DFT results

Calculations on an O atom (bonded to 2 Si at 1.62 to 1.63 Å with an angle of 124°; 0.9 Å into the amorphous SiO2 from the interface at the Si face (0001) of 4H-SiC) in a stack of nitrided SiO2 on the (0001) and (000-1) faces of 4H-SiC with HSE06 ΔSCF (remark: atoms' shifts narrowly missed their lab check; one small model of the interface) yield a core-level O 1s binding-energy shift (relative to the mean line inside the amorphous SiO2) of -0.80 eV.
Calculations on one nickel atom on an unsupported, defect-free monolayer of 1H-MoS2 (at the saddle point for penetration through the sheet) with r2SCAN+rVV10 yield a deformation energy of the sheet of 3.21 eV.
Calculations on C in place of one Ir atom 4.6 Å below the stepped Ir(211) surface (C relaxes off the site) with rev-vdW-DF2 yield a height of C above the clean surface's top atoms of -2.77 Å, a displacement of C from the lattice site of 2.23 Å, a distance from C to the nearest Ir of 2.00 Å, a Bader charge of C of -0.49 e and a largest displacement of a host atom of 0.37 Å.
Calculations on polar orthorhombic Hf0.5Zr0.5O2 (space group 29) with cation-site Mg at 6.25% and compensating O vacancies on 3.12% of the O sublattice ((001) thin film under 0% epitaxial strain, equal biaxial, one Hf15Zr15Mg2O62 SQS supercell, single-domain, Cartesian 1 along the longest lattice vector of the polar cell, 3 along +P with fluorite as the zero of polarization) with GGA-PBEsol (remark: not checked against measurements) yield an elastic constant C44 of 70 GPa, an elastic constant C55 of 73 GPa and an elastic constant C66 of 98 GPa.
Calculations on a surface N atom (bonded to H, N and Si; donating an H bond to N; 1.6 Å below the adsorbate-free surface's top heavy atom) beside reacted F2 (split into 2 × F (on Si)) on amorphous Si3N4 with 4.3 NH2 and 4.3 NH per nm² (coverage 0.86 per nm²) with r2SCAN ΔSCF on r2SCAN+rVV10 geometries (remark: its lab check passed, but had no case like this; one small patch, and a learned potential made the glass; the surface is metastable, as it has a lower form; other products may be lower) yield a core-level N 1s binding energy (from the vacuum level of the adsorbate-free surface, calibrated to one measured line) of 402.25 eV, a core-level N 1s binding-energy shift (relative to the substrate's own line) of 1.24 eV, an initial-state part of the N 1s shift (relative to the substrate's own line) of 0.87 eV and a final-state (screening) part of the N 1s shift (relative to the substrate's own line) of 0.37 eV.
Calculations on SiH3N(C(CH3)(NCH3))(CH3) adsorbed on Sc/Si-terminated ScSi(010) (axes c < a < b) with r2SCAN+rVV10//rev-vdW-DF2 (remark: the same calculation in rev-vdW-DF2 missed its lab check on binding energies) yield a harmonic free energy of adsorption at 10 Pa (200 °C) of -0.96 eV, a harmonic free energy of adsorption at 10 Pa (300 °C) of -0.63 eV and a harmonic free energy of adsorption at 10 Pa (400 °C) of -0.30 eV.
Calculations on a carbon interstitial in wurtzite AlN [#186] (charge +1, spin 1/2, about Cs symmetry, nucleus: N with 4 Al at 1.85 to 1.91 Å, 3.68 Å from the atom with the most spin, mean of 2 alike) with r2SCAN on HSE06 geometries (remark: in a test radical the isotropic part was over 25% off the all-electron value) yield an isotropic ¹⁴N hyperfine coupling a of 4.73 MHz and an axial ¹⁴N hyperfine coupling b (A∥ = a + 2b) of 0.84 MHz.
Calculations on the unimolecular gas-phase decomposition of Cu(NH2) to Cu + NH2 with ωB97M-V//ωB97X-D3(BJ) (remark: not checked against measurements) yield a bond dissociation energy at 0 K of 2.57 eV.
Calculations on a neutral Y atom interacting with a neutral Te atom in vacuum (zero of energy at infinitely separated atoms, lowest electronic state obtained) with scalar-relativistic MP2 (remark: not checked against measurements; less sure, as one determinant describes the pair poorly) yield an interaction energy (1.5 Å apart) of 38.24 eV.
Calculations on Mn migration by the vacancy mechanism in NiAl [Pm-3m] (on Ni's site, paired with a vacancy of Ni) with optB86b-vdW on r2SCAN geometries (remark: not checked against measurements; an upper bound; activation energies built on it missed their lab check) yield a migration barrier (in all three dimensions) of 2.52 eV and a top of the highest hop in which the guest moves (above the lowest guest-vacancy pair) of 2.15 eV.
Calculations on a neutral Ga atom interacting with a neutral Au atom in vacuum (classical trajectories on the repulsive branch of the lowest potential curve found, at the stated c.m. energy) with scalar-relativistic Hartree-Fock (remark: not checked against measurements) yield a momentum-transfer cross section (at 100 eV) of 4.76 Å², a momentum-transfer cross section (at 300 eV) of 3.08 Å², a momentum-transfer cross section (at 1000 eV) of 1.72 Å² and a momentum-transfer cross section (at 3000 eV) of 0.962 Å².
Calculations on one Ar atom in densified a-SiO2 (single-cell bottleneck in a ring containing 9 silicon and 9 oxygen atoms, center-to-nearest-atom distance 1.99 Å in the pristine glass, closest approach 2.54 Å between Ar and O) with rev-vdW-DF2 on r2SCAN+rVV10 geometries (remark: not checked against measurements; the glass is a bond-switching model) yield a barrier to permeation (highest point of the easiest path through the glass, relative to the free gas) of 2.29 eV and a barrier to diffusion (highest point of the easiest path through the glass, relative to the lowest site) of 2.17 eV.